Computed values

ordered Ge0.2Si0.8C (I-4) | GFN1-xTB (tight binding) | lowest optical-branch frequency at the BZ center (negative for an imaginary mode): 237.7 cm^-1
Tm4Pr2Co2Sn (Immm) | PBE | a-axis lattice constant: 9.360 Å | lattice parameter b: 9.665 Å | cell length c: 10.12 Å
MgMnO3 (Pm-3m) | PBE | calculated density: 4.161 g/cm3 | average nearest-neighbor distance: 2.005 Å | a-axis lattice constant: 3.703 Å | Mn-site bond length averaged over the 6 nearest neighbours: 1.852 Å
ZrPCl (P3m1) | PBE+D3(BJ) | formation energy: -1.19 eV/atom
CaMnSe2 (I41/amd) | HSE06 | theoretical electronic band gap: 2.57 eV
rock-salt InSe | PBE+D3(BJ) | density of states within about 0.2 eV of the Fermi energy: 0.488 states/eV per atom | average Fermi velocity: 8.589 10⁵ m/s | Voigt–Reuss–Hill shear modulus: 16.47 GPa | aggregate Young's modulus Y (VRH): 45.06 GPa | elastic stiffness c11: 84.08 GPa | elastic stiffness c12: 43.35 GPa
TiNb3Li4 (Im-3m) | PBE (remark: without LO-TO splitting) | highest Γ-point phonon frequency: 499 cm^-1
ordered MgS0.25Se0.5Te0.25 (Amm2) | LDA | total (electronic + ionic) dielectric constant: 7.4
Sc3InN4 (Cmmm), +2% uniaxial strain along [001], other dimensions held | PBE | effective mass of electrons: 0.32 m_e
HfSSe (C2/m), +2.4% [010]/[100] shear strain | HSE06@PBE | theoretical electronic band gap: 1.11 eV
ScGa2BN4 (Pm) | PBE | effective mass of electrons: 0.27 m_e
VTaC2 (P-6), under biaxial strain of +2.4% in the (11-20) plane | PBEsol (remark: doubtful: the average over energy may be far from the value at the Fermi level itself, and can even change the other way) | density of states within about 0.4 eV of the Fermi energy: 0.507 states/eV per atom
α-cristobalite SiO2 (P41212), +1.2% biaxial strain in the (001) plane | HSEsol | theoretical electronic band gap: 7.31 eV; vs measured: unstrained SiO2 (α-quartz, P3121): band gap 8.9 eV
Hf2ZrNb3N6 (P3m1), under biaxial strain of -1% in the (0001) plane | LDA | out-of-plane strain ε⊥ for the (0001) orientation: 1.127 %
LiBaAs (P-6m2), under biaxial strain of -2.4% in the (0001) plane | SevenNet-l3i5 (machine-learned potential) | atomic volume: 26.7 Å³ per atom
ordered W0.5Mo0.5S0.25Se1.75 (Cm), under biaxial strain of -1.5% in the (100) plane | GFN1-xTB (tight binding) | theoretical electronic band gap: 1.18 eV
H2NbBiO6 (R-3) | r2SCAN (remark: doubtful: it includes the strain energy of another functional's geometry) | formation energy: -1.32 eV/atom
In3AsSb2 (Imm2), [100] axis strained uniaxially by -0.75% | PBE | atomic volume: 34.0 Å³ per atom
YAlO3 (R32) | B3LYP | theoretical electronic band gap: 6.23 eV
ordered Zr2In0.5Al0.5N (P-6m2), under biaxial strain of +1% in the (0001) plane | PBEsol | atomic volume: 16.8 Å³ per atom
wurtzite LiCl, [0001] axis strained uniaxially by -0.8% | PBE | lowest optical-branch frequency at the BZ center (negative for an imaginary mode): 75.45 cm^-1 | average ε∞: 2.461; vs measured: unstrained LiCl (Fm-3m): electronic permittivity 2.75
CsInMoWO8 (P3m1) | PBE (remark: without LO-TO splitting) | highest Γ-point phonon frequency: 975 cm^-1
MgLu2O4 (I4/mmm), at 6 GPa | PBE (remark: doubtful) | lowest optical-branch frequency at the BZ center (negative for an imaginary mode): -166.3 cm^-1
PbTiN2 (R-3m) | PBE | density of states within about 0.2 eV of the Fermi energy: 0.155 states/eV per atom | average Fermi velocity: 2.996 10⁵ m/s